| Compound | Case | Functional | Remark | Result |
|---|---|---|---|---|
| hydroxylated α-Al2O3(0001), with 15.3 bridging OH per nm² | Br atom (in AlBr; bonded to Al) of the adsorbed product of the step O-H* + O-AlBr2* → (O)2AlBr* + HBr (earlier: AlBr3 monomer binds at O-H and loses Br as HBr), coverage 0.73 per nm² | r2SCAN on r2SCAN+rVV10 geometries | the product may have lower forms | ground-state Bader charge of Br -0.82 e; net Bader charge of the core-ionized bromine atom, core-hole charge included 0.04 e; Bader electron gain ΔN of the adsorbate in response to core ionization (overestimates the transferred charge) 0.13 |
| PtF6 + SiCl4 → PtClF5 + SiCl3F ligand-exchange transition state in the gas phase | step 2 of the 2-step triplet mechanism | ωB97X-D3(BJ) | - | Pt–F distance (bond broken in the reaction) 2.58 Å; Pt–F Mayer BO (bond cleaved in the reaction) 0.08; Si–Cl distance (bond broken in the reaction) 4.46 Å; Si–Cl Mayer BO (bond cleaved in the reaction) 0.00; Pt-Cl bond distance (bond that forms during the reaction) 3.06 Å; bond order (Mayer) of the Pt–Cl bond formed on going from reactants to products 0.18 |
| H2SO4-assisted hydrolysis of the Si–N bond in the silicon nitride cluster model SiF3-NHSiH3 in aqueous solution | associative route in 1 M pre-associated etchant with 3 extra explicit solvent waters | r2SCAN-D4/SMD//B3LYP-D4 | this method missed its lab check; rough, as its top isn't a saddle; ωB97M-V's Si-N barriers are far below those from measured etch rates | free energy of activation ΔG_act (25 °C, max. rise from reactants or any prior minimum, even off-path) 42.7 kJ mol⁻¹ |
| Si3H8* → SiH3SiHSiH3* + H* on the Si-terminated TaSi2(10-12) surface with 7.9 CH3/nm² preadsorbed | 1.53 nm² of surface per periodic cell | r2SCAN+rVV10//rev-vdW-DF2 | the same calculation in rev-vdW-DF2 missed its lab check on clean surfaces' barriers; the layer has a lower arrangement that the search missed; the saddle has no imaginary mode on a rigid slab; the surface itself rearranges; counts from the reactant's rearranged layer; the top may be too high, as its layer is in a higher form than the reactant's; any barrier to entering the layer is left out; the saddle is mainly another motion than the bond's breaking; further bonds break past the saddle | TS energy vs. gas-phase reactant 1.21 eV |
| aqueous HF + H3O⁺ etch step on an oxidized Ge nitride surface (cluster GeF3-NH2, Ge-N bond broken) | associative route in 1 M pre-associated etchant with 3 extra explicit solvent waters | LC-ωPBE-D3(BJ)/SMD//B3LYP-D4 | this method missed its lab check; in ωB97M-V/SMD it lies below a neighboring minimum, so is no barrier from that side | relative Gibbs energy of TS2 (hydrogen transfer, 25 °C, separated reactants as zero) -9.6 kJ mol⁻¹ |
| V_O defect in amorphous InGaZnO4 | 168-atom supercell, sample 8 | HSE06 (relaxed in HSE06) + transition-state theory with r2SCAN prefactors | a learned potential made the glass; not checked against measurements; corrected for the glass's own relaxation; a lower path may be missing | log₁₀(D / cm² s⁻¹) in charge state +2 at 100 °C -20.5; log₁₀(D / cm² s⁻¹) in charge state +2 at 200 °C -16.5; log₁₀(D / cm² s⁻¹) in charge state +2 at 300 °C -14.0; log₁₀(D / cm² s⁻¹) in charge state +2 at 400 °C -12.1 |
| argutite (germanium oxide) | Os_Ge, spin-polarized, total moment 0 μB at charge state +2 and 1 μB at charge state +1 | HISS | a lower electronic state was found; this method missed its lab check | ε(2+/1+) − Ev 1.10 eV; Ec − ε(2+/1+) 3.94 eV |
| non-crystalline In-Zn oxide of metal composition In:Zn = 1:2 | O atom (neighbours Zn at 1.96 Å (which has 4 O), In at 2.15 Å (5 O), In at 2.15 Å (4 O), Zn at 2.21 Å (5 O); 2.2 Å from the defect) at an O vacancy (charge +2; the missing O was bonded to 1 In and 3 Zn; nearest metals Zn at 2.0 Å, Zn at 2.1 Å, Zn at 2.5 Å, In at 2.8 Å and In at 2.9 Å) | DFT (r2SCAN) | such values missed their lab check; a learned potential made the glass; includes a lasting rearrangement of the glass | oxygen-17 quadrupolar coupling C_Q 3.19 MHz; asymmetry ηQ of the quadrupole coupling tensor 0.55 |